DFT results

Task: estimate the r2SCAN result for Pd2ZrSn (Fm-3m).
Answer: enthalpy of formation -0.75 eV atom⁻¹

Task: estimate the r2SCAN result for Zn2In2Sn (P2/m).
Answer: plasma frequency ω$_p$ 8.58 eV, √⟨v_F²⟩ 12.9 ×10⁵ m/s, electrical resistivity times electron MFP 9.04 ×10⁻¹⁶ Ω m², smallest intraband plasma frequency 8.16 eV, Drude plasma energy (maximum over directions) 8.98 eV and resistivity scaling figure of merit ρλ for the best axis 8.45 ×10⁻¹⁶ Ω m²

Task: estimate the HSE06 result for orthorhombic SnFe5U (Pnma, No. 62).
Answer: computed energy gap 0.00 eV

Q: What does r2SCAN+rVV10 give for CsZnBr$_3$ (C2/m, no. 12)?
A: The E$_{hull}$ is 0.0 meV/atom, the cohesive energy (E$_{coh}$) is 2.86 eV atom⁻¹ and the density ρ is 4.24 g/cm3.

Q: What does r2SCAN give for LaAu$_2$Sn (Fm$\bar{3}$m, no. 225)?
A: The interband contribution to ε$_2$ at 3 eV is 9.1 and the interband contribution to ε$_2$ at 5 eV is 7.2.

Task: estimate the r2SCAN result for Zr3RhPdAuZn3 (P-6).
Answer: reflectivity for light of wavelength 450 nm 52 %, reflectivity for light of wavelength 550 nm 58 %, reflectivity for light of wavelength 633 nm 57 % and reflectivity for light of wavelength 650 nm 57 %

Q: What does r2SCAN give for Zr$_3$NiS (Pnma, no. 62)?
A: The free-carrier plasma energy without interband screening is 2.68 eV, the unscreened plasma energy (minimum over polarisation directions) is 1.55 eV, the lowest volume plasmon energy E$_p$ is 17.96 eV, the solar-weighted absorptance of an optically thick sample is 43 %, the visible light transmission (VLT) through a 10 nm film is 24 % and the width of the photon-energy range with hyperbolic dispersion is 0.00 eV.

Q: What does r2SCAN give for V$_2$MoCo$_9$ (R3m, no. 160)?
A: The Fermi-level density of states is 0.64 per eV per atom.